{"formula": "YCu4", "sg": "I4/mmm", "case": "(001) surface, 4.4 Å film", "xc": "r2SCAN+D3(BJ)-ATM", "surface energy [J/m²]": 1.42}
{"formula": "HfCo6Zn5 (0 1 0)", "sg": "Cmmm", "case": "18.2 Å thick film", "xc": "PBEsol", "surface energy [J/m²]": 2.13}